{"formula": "SrSnN2", "sg": "R-3m", "xc": "r2SCAN+rVV10", "magnetic moment per atom [Bohr magnetons per atom]": 0.0}
{"formula": "La3Au4", "sg": "R-3", "xc": "r²SCAN", "magnetic moment per atom [Bohr magnetons per atom]": 0.0}
{"formula": "V2H(PO4)", "sg": "I41/amd", "xc": "r2SCAN+rVV10", "magnetic moment per atom [Bohr magnetons per atom]": 0.0}
{"formula": "CaMg2Pt", "sg": "Pnma", "xc": "r²SCAN", "magnetic moment per atom [Bohr magnetons per atom]": 0.0}
{"formula": "Fe4TlSb12", "sg": "Im-3", "xc": "r²SCAN", "magnetic moment per atom [Bohr magnetons per atom]": 0.0}
{"formula": "Th2SnN2Br", "sg": "I4/mmm", "xc": "r²SCAN", "magnetic moment per atom [Bohr magnetons per atom]": 0.0}
{"formula": "Y3Rh", "sg": "Pnma", "xc": "PBE", "magnetic moment per atom [Bohr magnetons per atom]": 0.0}
{"formula": "Li2ZrBr4Cl2", "sg": "C2/c", "xc": "r²SCAN", "magnetic moment per atom [Bohr magnetons per atom]": 0.0}
{"formula": "BaMnSb2", "sg": "P4/nmm", "xc": "r²SCAN", "magnetic moment per atom [Bohr magnetons per atom]": 0.0}
{"formula": "double perovskite Ba2LuIrO6", "xc": "r²SCAN", "magnetic moment per atom [Bohr magnetons per atom]": 0.2}
{"formula": "MgCrO3", "sg": "P-1", "xc": "r2SCAN+U", "remark": "the magnetic order is undecided", "magnetic moment per atom [Bohr magnetons per atom]": 0.4}
{"formula": "HfTaCN", "sg": "P4/mmm", "xc": "r²SCAN", "magnetic moment per atom [Bohr magnetons per atom]": 0.0}